DFT results

According to RPBE on r2SCAN+rVV10 geometries, a shorted metal-ferroelectric-metal structure of Pca2_1 Hf0.5Zr0.5O2(001) with O-terminated IrO2(100) as top and bottom electrodes (8 cation planes thick, ordered alloy, rutile IrO2 strained to fit the film, abrupt single-domain model, polarization counted from cubic fluorite, with 1/2 O removed and 1/2 F added for each outermost cation at its top interface, polarized toward the top interface) (remark: the same calculation in HSE06 missed its lab check; an electrode reconstructed; the film became distorted at an interface) has an electron barrier (interface that the polarization points away from) of 3.27 eV, an electron barrier (interface that the polarization points toward) of 1.65 eV, a hole barrier (interface that the polarization points away from) of 0.88 eV and a hole barrier (interface that the polarization points toward) of 2.50 eV.
At the r2SCAN meta-GGA level, an O atom (bonded to 4 In; 3.12 Å from the defect) at interstitial H (charge +1; as a hydroxyl; nearest metals In at 2.6 Å, In at 2.6 Å, In at 2.8 Å, Ga at 2.8 Å and Ga at 3.0 Å) in amorphous indium-gallium oxide (2:1 In:Ga) (remark: not checked against measurements; a learned potential made the glass; without the cell's charged background, about 0.2 eV higher per unit of positive charge; with the core hole its sign may differ) shows an initial-state O 1s binding-energy shift (relative to its element's mean in the defect-free film) of 0.34 eV and an initial-state O 1s binding-energy shift (relative to the same atom without the defect) of 0.45 eV.